- ferroelectric orthorhombic hafnium dioxide, zirconium on the hafnium site complexed with titanium on the hafnium site (Zr$_{Hf}$–Ti$_{Hf}$), charge -1, spin 1/2, about C1 symmetry, nucleus: O with 1 Ti at 2.03 Å, 1 Hf at 2.11 Å and 1 Zr at 2.11 Å, 2.03 Å from the atom with the most spin: DFT-HSE06 (remark: the electron may be partly the host's own) isotropic ¹⁷O hyperfine coupling a 3.81 MHz, axial ¹⁷O hyperfine coupling b (A∥ = a + 2b) -1.64 MHz, quadrupole coupling eQVzz/h of ¹⁷O 1.92 MHz, field-gradient asymmetry η 0.46, net spin on the atom (in its Voronoi cell) 0.011 electrons, net s spin on the atom (in its PAW sphere) -0.001 electrons